crystal, space group, system, method, defect formation energy [eV]
AgIn5Ni2Pd2, No. 156, "neutral vacancy on the indium sublattice (V_In) (site 4 of 5), 30-atom cell, μi = μi(pure element)", PBEsol, 2.17